Relaxed structures from a DFT study of an O vacancy near the interface of Si4O5N2 on Si(001)

They can include metastable forms and reference structures, such as a clean host or a free molecule. Learned potentials proposed many of the starting structures, and made any amorphous part.

A reaction's end (FH7N22O53Si154), relaxed in r2SCAN:
237
Lattice="11.5491 0 0 0 11.5491 0 -0.5436 -0.5228 28.8671" pbc="T T T"
O 10.923 7.31 0.119
O 0.393 11.343 0.287
O 3.292 11.305 0.309
Si 9.303 3.819 0.517
Si 10.297 11.404 0.491
O 5.124 6.017 0.572
Si 4.555 7.531 0.635
Si 4.935 11.243 0.61
Si 2.187 3.555 0.664
Si 5.17 3.269 0.813
Si 9.488 7.445 0.983
Si 2.262 7.581 1.017
Si 1.839 11.344 1.114
Si 9.566 1.782 1.794
O 5.572 8.073 1.788
Si 5.465 5.228 2.014
Si 1.798 5.52 2.031
Si 9.557 9.57 1.957
Si 5.478 1.448 2.125
Si 1.839 1.817 2.234
Si 9.402 5.499 2.185
Si 5.538 9.655 2.265
Si 1.813 9.419 2.377
Si 7.583 1.716 3.248
Si 11.351 1.851 3.407
Si 11.404 5.55 3.424
Si 7.404 5.593 3.38
Si 7.616 9.643 3.381
Si 3.659 5.556 3.504
Si 11.337 9.45 3.517
Si 3.698 1.713 3.632
Si 3.695 9.556 3.727
Si 7.499 3.648 4.72
Si 7.503 7.596 4.689
Si 7.584 -0.071 4.809
Si 11.354 7.491 4.811
Si 11.362 11.444 4.785
Si 3.703 3.68 4.913
Si 11.378 3.696 4.858
Si 3.703 7.508 4.872
Si 3.646 11.435 5.049
Si 9.406 7.529 6.135
Si 9.475 -0.107 6.193
Si 1.748 3.681 6.235
Si 5.649 3.673 6.212
Si 9.413 3.699 6.16
Si 1.737 7.531 6.186
Si 5.648 7.551 6.18
Si 5.662 11.425 6.221
Si 1.671 11.432 6.253
Si 9.418 5.628 7.543
Si 1.711 9.473 7.537
Si 9.444 9.478 7.511
Si 1.728 1.781 7.614
Si 5.631 1.769 7.594
Si 9.453 1.794 7.573
Si 1.748 5.627 7.58
Si 5.652 5.626 7.555
Si 5.624 9.479 7.551
Si 3.684 1.76 8.926
Si 3.701 5.637 8.922
Si 11.356 5.635 8.929
Si 3.654 9.499 8.873
Si 7.541 9.494 8.917
Si 11.359 9.488 8.907
Si 7.538 1.766 8.952
Si 11.367 1.784 8.961
Si 7.535 5.634 8.957
Si -0.172 -0.155 10.317
Si 3.665 -0.162 10.289
Si 7.527 -0.153 10.33
Si -0.172 3.702 10.301
Si 3.689 3.684 10.272
Si 7.524 3.689 10.29
Si -0.171 7.592 10.279
Si 3.664 7.603 10.262
Si 7.535 7.588 10.29
Si 1.773 3.67 11.647
Si 5.601 3.697 11.649
Si 9.442 3.655 11.631
Si 9.468 7.617 11.64
Si 5.586 7.67 11.622
Si 1.768 -0.16 11.694
Si 5.568 -0.15 11.675
Si 9.461 -0.145 11.693
Si 1.75 7.572 11.665
Si 9.487 5.627 12.858
Si 5.541 5.711 12.87
Si 5.566 1.768 13.037
Si 1.759 5.601 12.977
Si 1.749 1.766 13.072
Si 9.449 1.771 13.071
Si 1.806 9.477 13.094
Si 5.618 9.535 13.126
Si 9.455 9.507 13.089
Si 7.525 5.791 14.063
Si -0.208 5.462 14.27
Si 3.693 5.693 14.332
Si 7.488 1.734 14.402
Si -0.149 9.443 14.421
Si -0.179 1.724 14.461
Si 3.673 1.827 14.457
Si 3.715 9.475 14.545
Si 7.562 9.639 14.53
Si 7.334 3.871 15.302
Si -0.117 7.389 15.553
Si 7.54 7.567 15.613
Si -0.181 -0.215 15.843
Si 3.733 -0.086 15.839
Si 3.614 3.827 15.769
Si -0.256 3.634 15.851
Si 3.728 7.494 15.902
Si 7.635 -0.006 16.083
Si 9.075 3.878 16.763
Si 5.632 4.46 16.819
Si 9.5 7.117 16.809
Si 5.782 6.818 16.96
Si 1.678 6.915 16.98
Si 1.75 0.17 17.067
H 1.737 1.669 17.091
Si 1.705 4.397 17.089
Si 5.588 -0.032 17.323
N 9.293 5.451 17.418
Si 9.694 -0.039 17.533
O 8.325 2.775 17.803
O 5.371 10.121 18.218
O 1.341 7.871 18.282
N 5.664 1.354 18.441
O 6.058 3.965 18.364
O 6.286 7.004 18.517
N 9.801 7.641 18.46
O 9.495 10.224 18.5
O 10.24 1.088 18.627
Si 6.917 2.608 18.624
O 1.98 3.717 18.567
Si 9.71 6.006 18.959
Si 1.842 -0.057 19.412
O 11.139 5.422 19.46
O 3.409 8.676 19.525
Si 9.432 8.942 19.487
N 3.567 -0.098 19.624
Si 4.427 9.94 19.559
Si 1.806 8.394 19.745
Si 4.548 1.323 19.798
Si 7.146 7.07 19.891
N 1.056 1.494 19.99
Si 1.93 3.041 20.044
N 7.83 8.658 20.049
Si 10.883 1.314 20.12
O 7.412 2.317 20.129
N 8.476 5.91 20.118
N 1.18 10.012 20.137
N 3.498 2.535 20.573
O 1.35 7.092 20.71
O 7.569 -0.304 20.823
Si 0.442 5.69 20.821
O 10.392 9.066 20.842
O 5.426 9.69 20.805
O 10.144 2.516 20.93
H 6.15 6.837 20.938
O 1.332 4.293 20.994
O 10.672 0.032 21.086
Si 7.024 9.741 21.079
Si 7.048 1.179 21.251
N 5.368 1.152 21.357
Si -0.048 10.206 21.369
Si 8.991 5.629 21.721
N 10.725 5.833 22.016
H 2.881 0.534 22.064
Si 3.874 1.611 22.071
O 8.573 4.154 22.23
F 2.83 9.273 22.211
Si 9.229 2.682 22.282
O 7.989 1.643 22.48
O 8.097 6.69 22.561
O 7.3 9.271 22.623
H 3.081 8.731 22.962
Si 7.224 7.809 23.315
O 5.634 7.403 23.364
O 3.924 2.036 23.646
O 10.14 2.503 23.593
H 1.257 4.764 23.687
Si 10.924 6.14 23.696
Si 0.968 10.838 23.912
O 10.71 7.731 24
O 2.457 -0.084 24.311
N 0.843 5.47 24.282
O 3.238 8.036 24.309
O -0.023 0.474 24.432
H 7.068 4.345 24.351
O 9.631 5.508 24.467
Si 4.734 7.469 24.703
Si 3.531 1.003 24.887
Si 10.502 1.632 24.898
N 7.808 7.733 24.925
N 0.861 9.428 24.935
N 7.096 4.931 25.174
Si 8.366 6.071 25.314
Si 10.877 8.736 25.266
O 4.869 0.23 25.396
O 4.592 5.999 25.385
O 9.775 9.899 25.419
Si 2.158 8.486 25.493
O 9.23 0.91 25.605
N 5.354 8.609 25.817
Si 1.336 5.529 25.937
O -0.434 2.692 25.952
Si 7.039 8.825 26.036
N 7.256 10.546 26.009
O 3.005 1.916 26.122
Si 5.727 5.115 26.18
O 1.82 7.059 26.184
Si 8.89 11.005 26.233
O 2.458 4.442 26.363
Si 5.901 -0.094 26.625
O 10.906 7.885 26.64
O 2.917 9.388 26.583
N 5.075 3.649 26.787
N 8.859 6.16 26.935
Si 3.379 3.257 26.994
N -0.014 5.227 26.97
Si 4.402 9.103 27.148
O 6.464 1.283 27.274
Si -0.398 3.575 27.304
O 6.286 6.019 27.422
Si 10.457 6.502 27.386
O 7.427 8.376 27.555
O 9.213 10.983 27.826
Si 6.052 2.727 27.922
Si 7.619 6.791 27.948
N 5.064 10.53 27.855
O 0.679 2.836 28.241
O 9.821 3.53 28.188
O 4.3 7.884 28.185
O 7.391 3.429 28.493
H 1.211 7.291 28.522
N 3.166 2.971 28.713

A reaction's end (FH7N22O53Si154), relaxed in r2SCAN:
237
Lattice="11.5491 0 0 0 11.5491 0 -0.5436 -0.5228 28.8671" pbc="T T T"
O 10.917 7.279 0.144
O 3.278 11.312 0.308
O 0.366 11.353 0.298
Si 9.299 3.823 0.528
Si 10.275 11.427 0.539
O 5.131 6.023 0.569
Si 4.556 7.537 0.626
Si 4.923 11.247 0.601
Si 2.191 3.549 0.657
Si 5.178 3.278 0.806
Si 9.476 7.443 0.989
Si 2.262 7.581 1.01
Si 1.823 11.347 1.112
Si 9.559 1.799 1.831
O 5.567 8.079 1.786
Si 5.463 5.235 2.013
Si 1.793 5.519 2.022
Si 9.548 9.569 1.968
Si 5.475 1.453 2.117
Si 1.835 1.819 2.236
Si 9.386 5.501 2.197
Si 5.53 9.661 2.261
Si 1.806 9.418 2.371
Si 7.572 1.721 3.261
Si 11.354 1.862 3.422
Si 7.392 5.595 3.39
Si 11.399 5.553 3.421
Si 7.606 9.645 3.385
Si 3.652 5.558 3.499
Si 11.334 9.45 3.52
Si 3.698 1.716 3.628
Si 3.687 9.559 3.722
Si 7.49 3.651 4.729
Si 7.495 7.599 4.694
Si 7.579 -0.07 4.814
Si 11.352 7.492 4.813
Si 11.361 11.446 4.788
Si 3.7 3.683 4.91
Si 11.379 3.706 4.866
Si 3.698 7.51 4.869
Si 3.644 11.437 5.046
Si 9.402 7.53 6.136
Si 9.473 -0.106 6.194
Si 1.749 3.686 6.239
Si 5.642 3.675 6.216
Si 9.41 3.702 6.163
Si 1.736 7.532 6.186
Si 5.64 7.552 6.182
Si 5.658 11.424 6.223
Si 1.671 11.434 6.253
Si 9.416 5.63 7.545
Si 1.711 9.475 7.537
Si 9.443 9.478 7.512
Si 1.728 1.782 7.614
Si 5.627 1.768 7.596
Si 9.452 1.795 7.574
Si 1.748 5.63 7.583
Si 5.648 5.628 7.557
Si 5.621 9.48 7.553
Si 3.682 1.759 8.928
Si 3.7 5.638 8.926
Si 11.355 5.635 8.93
Si 3.651 9.499 8.875
Si 7.539 9.493 8.917
Si 11.358 9.488 8.906
Si 7.536 1.765 8.952
Si 11.367 1.784 8.96
Si 7.533 5.633 8.959
Si -0.171 -0.156 10.316
Si 3.664 -0.163 10.29
Si 7.527 -0.154 10.33
Si -0.171 3.7 10.301
Si 3.689 3.683 10.273
Si 7.523 3.687 10.291
Si -0.171 7.592 10.278
Si 3.664 7.603 10.264
Si 7.534 7.588 10.29
Si 1.774 3.667 11.648
Si 5.599 3.693 11.65
Si 9.443 3.652 11.631
Si 9.468 7.615 11.638
Si 5.586 7.669 11.622
Si 1.768 -0.162 11.694
Si 5.568 -0.151 11.675
Si 9.462 -0.146 11.692
Si 1.75 7.57 11.664
Si 9.49 5.625 12.857
Si 5.542 5.708 12.868
Si 5.565 1.764 13.04
Si 1.761 5.599 12.975
Si 1.752 1.763 13.072
Si 9.452 1.768 13.072
Si 1.807 9.474 13.092
Si 5.62 9.533 13.126
Si 9.456 9.504 13.086
Si 7.526 5.787 14.058
Si -0.204 5.459 14.269
Si 3.695 5.689 14.329
Si 7.489 1.731 14.401
Si -0.147 9.439 14.417
Si -0.173 1.721 14.461
Si 3.672 1.82 14.463
Si 3.716 9.471 14.543
Si 7.565 9.636 14.528
Si 7.338 3.869 15.3
Si -0.113 7.386 15.55
Si 7.543 7.562 15.608
Si -0.176 -0.221 15.839
Si 3.73 -0.097 15.846
Si 3.615 3.824 15.768
Si -0.251 3.63 15.852
Si 3.732 7.49 15.898
Si 7.638 -0.011 16.08
Si 9.08 3.875 16.76
Si 5.633 4.456 16.814
Si 9.503 7.109 16.802
Si 5.787 6.812 16.955
Si 1.683 6.916 16.976
Si 1.747 0.146 17.083
H 1.74 1.645 17.122
Si 1.708 4.398 17.09
Si 5.592 -0.042 17.321
N 9.304 5.446 17.419
Si 9.7 -0.036 17.523
O 8.324 2.771 17.795
O 5.382 10.11 18.227
O 1.359 7.881 18.28
N 5.665 1.348 18.435
O 6.057 3.96 18.36
N 9.807 7.64 18.45
O 6.295 6.996 18.511
O 9.504 10.231 18.498
O 10.253 1.104 18.6
Si 6.918 2.604 18.615
O 1.988 3.725 18.569
Si 9.723 6.007 18.958
Si 1.848 -0.071 19.434
O 11.15 5.43 19.469
Si 9.446 8.942 19.476
N 3.576 -0.106 19.623
O 3.424 8.66 19.577
Si 4.433 9.933 19.559
Si 4.553 1.32 19.794
Si 1.812 8.381 19.75
Si 7.156 7.06 19.884
N 1.072 1.496 19.983
Si 1.94 3.043 20.043
N 7.835 8.657 20.034
Si 10.899 1.317 20.096
O 7.415 2.312 20.118
N 8.489 5.91 20.117
N 1.232 9.989 20.207
N 3.506 2.532 20.571
O 1.367 7.087 20.717
O 7.569 -0.308 20.821
Si 0.45 5.689 20.835
O 10.412 9.048 20.822
O 5.421 9.684 20.823
O 10.152 2.5 20.927
H 6.158 6.837 20.931
O 10.705 0.014 21.017
O 1.336 4.288 20.998
Si 7.02 9.738 21.047
Si 7.049 1.183 21.244
N 5.372 1.144 21.351
Si -0.054 10.197 21.396
Si 9.004 5.628 21.723
N 10.733 5.853 22.027
H 2.896 0.522 22.057
Si 3.88 1.609 22.068
O 8.595 4.149 22.221
Si 9.238 2.669 22.281
O 7.98 1.651 22.474
O 8.097 6.691 22.548
O 7.341 9.273 22.613
H 8.681 10.078 23.008
F 9.487 10.57 23.13
O 5.631 7.435 23.334
Si 7.219 7.788 23.319
O 3.921 2.034 23.639
O 10.135 2.477 23.597
H 1.213 4.729 23.708
Si 10.922 6.152 23.714
Si 0.963 10.84 23.944
O 10.697 7.734 24.057
O 2.467 -0.094 24.3
N 0.835 5.467 24.288
O 3.226 8.077 24.271
H 7.085 4.339 24.355
O 0 0.485 24.473
O 9.621 5.501 24.455
Si 4.697 7.506 24.661
Si 3.533 1 24.883
Si 10.493 1.62 24.915
N 7.81 7.739 24.919
N 0.852 9.436 24.958
N 7.096 4.941 25.166
O 4.597 6.023 25.346
Si 8.371 6.072 25.317
Si 10.89 8.732 25.334
O 4.873 0.23 25.382
Si 2.175 8.487 25.459
O 9.234 0.898 25.637
O 9.787 9.857 25.628
N 5.352 8.618 25.8
Si 1.341 5.534 25.939
O -0.458 2.7 25.956
Si 7.033 8.83 26.034
N 7.253 10.552 26.014
O 3.012 1.915 26.118
Si 5.717 5.138 26.157
O 1.836 7.059 26.165
Si 8.878 11.015 26.302
O 2.463 4.441 26.353
Si 5.894 -0.09 26.622
O 2.912 9.386 26.576
O 10.961 7.852 26.688
N 5.076 3.666 26.776
N 8.868 6.168 26.935
Si 3.384 3.261 26.987
N 0.001 5.215 26.986
Si 4.396 9.105 27.132
O 6.449 1.293 27.264
Si -0.391 3.567 27.315
O 6.286 6.031 27.404
Si 10.47 6.482 27.41
O 7.426 8.38 27.55
N 5.052 10.535 27.849
O 9.126 -0.486 27.908
Si 6.056 2.742 27.909
Si 7.618 6.795 27.942
O 0.691 2.808 28.23
O 9.845 3.54 28.227
O 4.306 7.889 28.179
O 7.405 3.429 28.476
H 1.208 7.292 28.516
N 3.172 2.976 28.708

A reaction's end (FH7N22O53Si154), relaxed in r2SCAN:
237
Lattice="11.5491 0 0 0 11.5491 0 -0.5436 -0.5228 28.8671" pbc="T T T"
O 10.954 7.431 0.212
O 0.418 11.388 0.315
O 3.328 11.365 0.323
Si 10.326 11.462 0.515
Si 2.212 3.631 0.628
O 5.185 6.087 0.596
Si 4.607 7.6 0.636
Si 4.971 11.315 0.626
Si 9.344 3.947 0.65
Si 5.245 3.363 0.87
Si 9.497 7.528 1.034
Si 2.305 7.641 1.007
Si 1.872 11.395 1.123
Si 9.579 1.842 1.813
O 5.597 8.136 1.815
Si 1.793 5.579 2.01
Si 9.559 9.645 1.992
Si 5.502 1.511 2.141
Si 5.491 5.316 2.058
Si 1.845 1.883 2.204
Si 9.373 5.607 2.287
Si 5.553 9.718 2.287
Si 1.832 9.463 2.377
Si 7.599 1.757 3.267
Si 11.368 1.887 3.407
Si 11.416 5.601 3.44
Si 7.621 9.696 3.408
Si 3.646 5.598 3.501
Si 7.385 5.665 3.457
Si 11.354 9.484 3.519
Si 3.696 1.76 3.617
Si 3.701 9.591 3.734
Si 7.496 3.679 4.737
Si 7.492 7.656 4.731
Si 11.37 -0.076 4.781
Si 7.584 -0.028 4.828
Si 11.36 7.529 4.821
Si 3.697 3.714 4.906
Si 11.381 3.727 4.854
Si 3.695 7.539 4.874
Si 3.638 -0.074 5.037
Si 9.407 7.545 6.142
Si 1.668 -0.11 6.247
Si 5.65 -0.111 6.214
Si 9.481 -0.098 6.19
Si 1.745 3.689 6.23
Si 5.638 3.679 6.211
Si 9.415 3.708 6.159
Si 1.735 7.545 6.189
Si 5.63 7.569 6.192
Si 5.638 5.628 7.548
Si 9.411 5.631 7.537
Si 1.7 9.478 7.532
Si 5.601 9.49 7.549
Si 9.437 9.483 7.51
Si 1.714 1.78 7.602
Si 5.613 1.768 7.587
Si 9.448 1.794 7.566
Si 1.735 5.63 7.57
Si 3.664 1.728 8.907
Si 7.525 1.74 8.932
Si 3.684 5.617 8.905
Si 7.522 5.613 8.941
Si 11.345 5.616 8.919
Si 3.634 9.479 8.865
Si 7.524 9.474 8.902
Si 11.348 9.469 8.899
Si 11.356 1.761 8.95
Si 3.661 3.65 10.233
Si 3.64 7.574 10.245
Si -0.191 -0.186 10.304
Si 7.505 -0.184 10.31
Si -0.19 3.673 10.282
Si 7.503 3.656 10.261
Si -0.19 7.565 10.266
Si 7.512 7.56 10.271
Si 3.637 11.353 10.274
Si 5.54 -0.208 11.646
Si 1.757 3.612 11.614
Si 5.566 3.637 11.596
Si 9.418 3.602 11.598
Si 1.728 7.518 11.648
Si 5.56 7.618 11.599
Si 9.443 7.568 11.618
Si 9.436 -0.199 11.67
Si 1.743 11.328 11.678
Si 5.493 5.634 12.814
Si 9.454 5.566 12.823
Si 1.735 5.531 12.941
Si 1.728 1.704 13.036
Si 5.523 1.711 12.984
Si 9.42 1.713 13.034
Si 1.772 9.411 13.081
Si 9.421 9.447 13.068
Si 5.585 9.474 13.102
Si 7.468 5.692 13.997
Si -0.234 5.355 14.217
Si 7.438 1.664 14.331
Si 3.665 5.601 14.294
Si -0.2 1.635 14.409
Si 3.646 1.743 14.422
Si -0.189 9.347 14.402
Si 3.684 9.394 14.525
Si 7.523 9.56 14.505
Si 7.298 3.781 15.253
Si -0.176 7.266 15.507
Si 7.448 7.452 15.539
Si 3.578 3.729 15.733
Si 3.703 -0.166 15.814
Si -0.288 3.521 15.807
Si -0.211 11.254 15.799
Si 3.69 7.394 15.86
Si 7.566 -0.051 16.013
Si 9.033 3.712 16.718
Si 9.391 6.892 16.666
Si 5.597 4.35 16.772
Si 5.727 6.695 16.936
Si 1.638 6.779 16.904
Si 1.717 0.101 17.029
H 1.699 1.598 17.05
Si 1.667 4.274 17.06
Si 5.544 -0.103 17.316
Si 9.606 -0.076 17.414
N 9.239 5.268 17.398
O 8.265 2.604 17.739
O 1.351 7.742 18.212
O 5.332 10.049 18.217
O 6.036 3.866 18.315
N 9.595 7.509 18.262
O 9.26 10.137 18.269
N 5.613 1.262 18.455
O 1.932 3.601 18.546
O 6.217 6.811 18.503
O 10.19 0.949 18.593
Si 6.874 2.505 18.603
Si 9.628 5.926 18.915
Si 9.168 8.825 19.187
Si 1.816 -0.15 19.367
O 11.079 5.435 19.461
O 3.421 8.577 19.545
Si 4.406 9.872 19.564
N 3.523 -0.185 19.653
Si 1.821 8.262 19.659
Si 4.505 1.243 19.826
Si 7.06 6.954 19.885
N 7.642 8.593 19.913
N 1.014 1.371 19.965
Si 1.873 2.943 20.036
N 1.162 9.864 20.016
Si 10.848 1.156 20.083
O 7.399 2.273 20.108
N 8.459 5.871 20.146
O 10.22 8.829 20.425
N 3.442 2.451 20.59
O 1.379 7.005 20.66
O 7.537 -0.348 20.766
Si 0.417 5.645 20.814
O 5.368 9.677 20.848
O 10.151 2.333 20.95
O 10.634 -0.197 20.964
O 1.255 4.206 20.954
H 6.089 6.724 20.955
Si 6.983 9.696 21.028
Si -0.259 9.887 20.957
Si 7.051 1.141 21.239
N 5.367 1.129 21.362
Si 9.031 5.606 21.756
Si 3.901 1.615 22.121
N 10.766 5.878 22.059
H 2.951 0.506 22.239
O 8.712 4.091 22.246
Si 9.289 2.584 22.322
F 0.059 9.389 22.41
O 8.001 1.595 22.472
O 7.381 9.236 22.54
O 8.097 6.645 22.579
H 0.849 -0.117 23.056
Si 7.269 7.817 23.316
O 5.676 7.465 23.372
O 10.241 2.337 23.606
O 4.024 2.169 23.653
H 1.266 4.667 23.835
Si 11.008 6.17 23.759
O 10.891 7.722 24.232
N 0.908 5.462 24.349
O 3.287 8.185 24.309
H 7.159 4.417 24.419
Si 1.132 -0.284 24.479
O 9.67 5.551 24.46
O 2.69 0.09 24.694
Si 4.75 7.585 24.694
N 7.88 7.814 24.917
Si 3.743 1.259 25.013
Si 10.479 1.813 25.124
N 0.93 9.655 25.073
O 0.195 0.815 25.227
N 7.175 5.03 25.221
Si 8.453 6.161 25.343
O 4.66 6.112 25.407
Si 10.983 8.88 25.367
O 9.841 10.027 25.388
O 5.103 0.536 25.483
Si 2.243 8.648 25.483
O 9.186 1.019 25.678
N 5.422 8.703 25.815
Si 1.401 5.681 25.995
Si 7.103 8.909 26.031
N 7.318 10.627 26.04
O 10.743 3.091 26.059
O 1.799 7.235 26.142
O 3.119 2.187 26.165
Si 5.802 5.244 26.208
Si 8.944 -0.47 26.257
O 2.57 4.685 26.51
O 3.005 9.48 26.628
Si 6.029 0.025 26.721
O 10.935 8.142 26.815
N 5.184 3.783 26.866
N 8.956 6.292 26.959
Si 3.48 3.471 27.092
N 0.068 5.441 27.062
Si 4.49 9.187 27.161
O 6.595 1.365 27.445
Si -0.388 3.824 27.426
O 6.36 6.144 27.448
Si 10.529 6.705 27.467
O 7.501 8.481 27.555
O 9.27 11.028 27.846
N 5.136 10.619 27.886
Si 6.163 2.849 27.991
Si 7.694 6.904 27.963
O 0.794 2.962 28.116
O 4.386 7.966 28.204
O 7.54 3.55 28.477
H 1.265 7.377 28.513
O 10.034 3.826 28.558
N 3.241 3.087 28.779

A reaction's end (FH7N22O53Si154), relaxed in r2SCAN:
237
Lattice="11.5491 0 0 0 11.5491 0 -0.5436 -0.5228 28.8671" pbc="T T T"
O 10.907 7.3 0.128
O 0.379 11.341 0.287
O 3.28 11.303 0.31
Si 9.288 3.822 0.536
Si 10.284 11.408 0.488
O 5.123 6.015 0.573
Si 4.547 7.528 0.632
Si 4.924 11.235 0.608
Si 2.185 3.549 0.65
Si 5.175 3.272 0.808
Si 9.469 7.439 0.984
Si 2.254 7.577 1.014
Si 1.827 11.34 1.113
Si 9.554 1.78 1.8
O 5.561 8.071 1.789
Si 5.459 5.228 2.016
Si 1.786 5.514 2.022
Si 9.543 9.568 1.951
Si 5.472 1.446 2.117
Si 1.83 1.816 2.228
Si 9.38 5.501 2.2
Si 5.526 9.653 2.267
Si 1.804 9.414 2.375
Si 7.572 1.713 3.251
Si 11.345 1.851 3.406
Si 11.394 5.548 3.422
Si 7.387 5.596 3.393
Si 7.606 9.643 3.381
Si 3.647 5.553 3.5
Si 11.326 9.449 3.512
Si 3.692 1.714 3.624
Si 3.684 9.554 3.727
Si 7.492 3.646 4.723
Si 7.494 7.599 4.695
Si 7.578 -0.072 4.811
Si 11.348 7.49 4.809
Si 11.357 11.443 4.782
Si 3.697 3.679 4.91
Si 11.372 3.696 4.857
Si 3.695 7.506 4.871
Si 3.641 11.437 5.045
Si 9.401 7.529 6.136
Si 9.471 -0.107 6.192
Si 1.744 3.68 6.234
Si 5.642 3.671 6.213
Si 9.408 3.698 6.161
Si 1.731 7.531 6.185
Si 5.639 7.552 6.182
Si 5.656 11.424 6.221
Si 1.667 11.432 6.251
Si 9.417 5.628 7.544
Si 1.709 9.473 7.537
Si 9.443 9.478 7.512
Si 1.726 1.78 7.613
Si 5.628 1.768 7.595
Si 9.452 1.793 7.573
Si 1.745 5.627 7.58
Si 5.649 5.625 7.555
Si 5.62 9.48 7.553
Si 3.682 1.759 8.927
Si 3.699 5.637 8.922
Si 11.355 5.635 8.931
Si 3.651 9.499 8.875
Si 7.54 9.494 8.917
Si 11.358 9.489 8.908
Si 7.537 1.765 8.952
Si 11.366 1.784 8.962
Si 7.534 5.633 8.957
Si -0.169 -0.155 10.319
Si 3.665 -0.162 10.291
Si 7.529 -0.153 10.33
Si -0.17 3.701 10.303
Si 3.69 3.684 10.273
Si 7.526 3.687 10.291
Si -0.169 7.592 10.28
Si 3.665 7.603 10.263
Si 7.537 7.588 10.29
Si 1.776 3.67 11.65
Si 5.602 3.695 11.649
Si 9.446 3.654 11.634
Si 9.47 7.616 11.64
Si 5.589 7.67 11.621
Si 1.77 -0.16 11.697
Si 5.57 -0.149 11.675
Si 9.464 -0.145 11.694
Si 1.753 7.572 11.667
Si 9.493 5.627 12.86
Si 5.548 5.71 12.868
Si 5.57 1.767 13.04
Si 1.765 5.601 12.978
Si 1.755 1.766 13.076
Si 9.456 1.77 13.074
Si 1.811 9.477 13.097
Si 5.623 9.536 13.125
Si 9.46 9.506 13.089
Si 7.53 5.79 14.063
Si -0.2 5.463 14.273
Si 3.703 5.692 14.33
Si 7.493 1.735 14.403
Si -0.143 9.442 14.422
Si -0.171 1.724 14.466
Si 3.679 1.824 14.464
Si 3.723 9.476 14.547
Si 7.568 9.64 14.529
Si 7.345 3.871 15.306
Si -0.108 7.389 15.557
Si 7.546 7.568 15.61
Si -0.171 -0.218 15.846
Si 3.742 -0.09 15.849
Si 3.629 3.828 15.77
Si -0.243 3.636 15.856
Si 3.741 7.492 15.9
Si 7.643 -0.005 16.083
Si 9.089 3.883 16.764
Si 5.646 4.458 16.827
Si 9.505 7.121 16.807
Si 5.794 6.816 16.964
Si 1.693 6.919 16.978
Si 1.758 0.152 17.081
H 1.743 1.651 17.113
Si 1.722 4.395 17.092
Si 5.602 -0.032 17.329
N 9.298 5.457 17.42
Si 9.702 -0.035 17.531
O 8.344 2.777 17.805
O 5.388 10.117 18.226
O 1.374 7.899 18.275
N 5.686 1.355 18.448
O 6.076 3.964 18.372
O 6.298 7.009 18.52
N 9.8 7.651 18.457
O 9.496 10.234 18.504
O 10.258 1.089 18.627
Si 6.939 2.608 18.629
O 2.012 3.696 18.556
Si 9.714 6.016 18.959
Si 1.868 -0.052 19.43
O 11.148 5.45 19.456
Si 9.434 8.95 19.487
N 3.592 -0.092 19.626
O 3.432 8.679 19.59
Si 4.452 9.947 19.569
Si 1.821 8.399 19.745
Si 4.57 1.333 19.807
Si 7.153 7.072 19.898
N 1.08 1.497 19.989
Si 10.912 1.314 20.112
O 7.446 2.314 20.133
Si 1.954 3.051 20.05
N 8.485 5.913 20.123
N 7.837 8.663 20.058
N 1.235 10.011 20.198
N 3.515 2.536 20.585
O 1.358 7.116 20.715
O 7.594 -0.304 20.838
Si 0.454 5.709 20.818
O 10.408 9.076 20.833
O 5.438 9.71 20.828
O 10.179 2.523 20.926
H 6.154 6.839 20.941
O 1.357 4.33 20.95
O 10.702 0.04 21.093
Si 7.04 9.744 21.098
Si 7.069 1.18 21.256
N 5.394 1.165 21.358
Si -0.036 10.205 21.389
Si 9.006 5.64 21.727
N 10.739 5.841 22.02
H 2.939 0.505 22.071
Si 3.896 1.614 22.085
O 8.604 4.154 22.237
Si 9.248 2.683 22.263
O 8.021 1.644 22.486
O 8.101 6.691 22.561
O 7.32 9.272 22.636
H 0.33 2.648 23.133
F 1.276 2.661 23.139
Si 7.223 7.806 23.322
O 5.638 7.409 23.35
O 10.222 2.468 23.554
O 3.989 2.018 23.657
H 1.242 4.724 23.721
Si 10.935 6.146 23.706
O 10.716 7.734 24.015
Si 0.959 10.849 23.97
O 2.446 -0.068 24.313
H 7.049 4.367 24.324
N 0.843 5.465 24.288
O 3.218 8.061 24.281
O -0.058 0.45 24.508
O 9.632 5.509 24.461
Si 4.693 7.489 24.663
Si 3.533 1.013 24.89
Si 10.465 1.614 24.934
N 7.809 7.729 24.929
N 0.847 9.439 24.963
N 7.092 4.928 25.163
Si 8.363 6.066 25.313
Si 10.87 8.74 25.285
O 4.849 0.214 25.411
O 4.585 6.006 25.351
O 9.76 9.902 25.424
Si 2.169 8.487 25.464
O 9.162 0.911 25.577
N 5.341 8.599 25.807
Si 1.335 5.54 25.94
O 11.032 2.705 25.97
Si 7.02 8.811 26.036
N 7.236 10.534 26.015
O 2.999 1.928 26.118
Si 5.711 5.126 26.155
O 1.798 7.073 26.179
Si 8.862 10.999 26.231
O 2.456 4.457 26.377
Si 5.884 -0.104 26.634
O 2.908 9.388 26.578
O 10.88 7.891 26.659
N 5.072 3.655 26.777
N 8.85 6.146 26.936
Si 3.377 3.266 26.991
N -0.018 5.232 26.976
Si 4.389 9.094 27.137
O 6.447 1.277 27.274
Si -0.405 3.588 27.322
O 6.273 6.018 27.406
Si 10.446 6.5 27.393
O 7.418 8.367 27.554
O 9.206 11.009 27.82
Si 6.051 2.733 27.909
Si 7.605 6.781 27.942
N 5.055 10.516 27.861
O 0.697 2.825 28.209
O 4.289 7.878 28.182
O 9.851 3.561 28.256
O 7.406 3.42 28.465
H 1.2 7.291 28.52
N 3.17 2.973 28.712
